| crystal | symmetry | system | functional | remark | result |
|---|---|---|---|---|---|
| MnRhAsO | P4/nmm | neutral Rh-site vacancy (V_Rh), 32-atom cell | DFT (PBEsol) | - | density of states within about 0.4 eV of the Fermi energy 0.397 states/eV per atom; M_tot per cell 0.006 μB; maximum site-projected spin moment 3.665 μB |
| V7PbAl4C4 | P-6m2 | middle pair | OFR2 | - | density of states within about 0.4 eV of the Fermi energy 0.619 states/eV per atom |
| Ti3NiS6 | P-31c | - | HSE06 hybrid DFT | - | density of states within about 0.4 eV of the Fermi energy 0.289 states/eV per atom |
| SrTiPt2Al | I-4m2 | - | DFT-LDA | - | density of states within about 0.4 eV of the Fermi energy 0.936 states/eV per atom |
| Y3InS | Cmcm | Se atom occupying a S lattice site (Se_S), 1 in 6 | r2SCAN meta-GGA | - | density of states within about 0.4 eV of the Fermi energy 0.708 states/eV per atom |
| Hf2Au2In | P42/mnm | Sn substituting for In, 1 in 8 | r2SCAN meta-GGA | - | density of states within about 0.4 eV of the Fermi energy 0.527 states/eV per atom |
| ordered Zr0.5Ti0.5CuSi2 | P4mm | neutral interstitial Si (Si_i), 32-atom cell | MS0 | - | density of states within about 0.4 eV of the Fermi energy 0.220 states/eV per atom |
| Nb5Ir7 | Pmm2 | Ta atom occupying a Nb lattice site (Ta_Nb) (site 2 of 3), 10% Ta | r2SCAN meta-GGA | - | density of states within about 0.4 eV of the Fermi energy 0.764 states/eV per atom |
| Sc5Hf3N8 | R-3m | C atom occupying a N lattice site (C_N) (next to 2 Hf and 4 Sc), 1 in 16 | r2SCAN+D3(BJ)-ATM | - | density of states within about 0.4 eV of the Fermi energy 0.174 states/eV per atom |
| Ta12Ag2Ir13 | C2 | far pair | DFT (PBEsol) | - | density of states within about 0.4 eV of the Fermi energy 0.639 states/eV per atom |
| RhAg2In | P4/mmm | neutral In-on-Rh antisite defect (In_Rh), 32-atom cell | DFT (PBEsol) | - | density of states within about 0.4 eV of the Fermi energy 0.367 states/eV per atom |
| La3Ir7Pd2 | C2/m | Ag substituting for Ir (6-fold site), 1 in 21 | DFT (PBEsol) | - | density of states within about 0.4 eV of the Fermi energy 0.740 states/eV per atom |
| Cu10Al3ZnGa2 | Amm2 | - | r2SCAN meta-GGA | - | density of states within about 0.4 eV of the Fermi energy 0.204 states/eV per atom |
| ordered W0.875Mo0.125 | R-3m | Ta atom occupying a Mo lattice site (Ta_Mo), 1 in 4 | vdW-DF3-opt1 | - | density of states within about 0.4 eV of the Fermi energy 0.537 states/eV per atom |
| YFeC | P4_2/mmc | Zn atom occupying a Fe lattice site (Zn_Fe), 1 in 8 | HSE06 hybrid DFT | doubtful: the cell isn't fully relaxed | density of states within about 0.4 eV of the Fermi energy 0.222 states/eV per atom; spin polarization near the Fermi level -3.60 %; M_tot per cell 19.53 μB; maximum site-projected spin moment 2.843 μB |
| Cr2AlC MAX phase | - | Ta atom occupying a Cr lattice site (Ta_Cr), 1 in 16 | TM | doubtful | density of states within about 0.4 eV of the Fermi energy 0.692 states/eV per atom; spin polarization near the Fermi level 9.35 %; M_tot per cell 9.411 μB; maximum site-projected spin moment 0.998 μB |